First-principles data

- rhombohedral NbBSn₂ (R3m): WC (remark: doubtful: it includes the strain energy of another functional's geometry) formation energy per atom 0.2 eV/atom
- hexagonal MoSeTe (P6₃mc): DFT (PBE) (remark: doubtful: it includes the strain energy of another functional's geometry) formation energy per atom -0.4 eV/atom
- monoclinic SbNbO₄ (P2₁/c): WC (remark: doubtful: it includes the strain energy of another functional's geometry) formation energy per atom -2.2 eV/atom
- trigonal Mg₃HgS₂Se₂ (P3m1): MACE-MPA-0 (machine-learned potential) formation energy per atom -1.0 eV/atom
- SnPb2S3 (Immm): DFT (PBEsol) formation energy per atom -0.5 eV/atom
- ZnAl2PbO6 (P-6m2): DFT (PBE) formation energy per atom -1.4 eV/atom
- monoclinic MnZr₂Li₂F₁₄ (C2/m): PBE+U formation energy per atom -3.4 eV/atom
- YLiS2O8 (Amm2): MACE-MPA-0 (machine-learned potential) formation energy per atom -2.2 eV/atom
- InAlN2 (P3m1): MACE-MPA-0 (machine-learned potential) formation energy per atom -0.6 eV/atom
- rhombohedral Li₂SbNbO₆ (R3̄): DFT (LDA) formation energy per atom -2.5 eV/atom
- monoclinic HgMg₅STe₅ (Cm): PET-OMat-S (machine-learned potential) formation energy per atom -0.8 eV/atom
- TaWGe2Si2 (C2): DFT (r2SCAN) formation energy per atom -0.1 eV/atom
- hexagonal Ru₅HfN₆ (P6̄m2): AM05 (remark: doubtful: it includes the strain energy of another functional's geometry) formation energy per atom 0.2 eV/atom
- tetragonal La₆MgSi (P4/mmm): DFT (r2SCAN) formation energy per atom -0.2 eV/atom
- cubic Al₂Mo (Fm3̄m): DFT (PBEsol) formation energy per atom 0.5 eV/atom
- trigonal TiSiC₂ (P3m1): DFT (LDA) (remark: doubtful: it includes the strain energy of another functional's geometry) formation energy per atom -0.1 eV/atom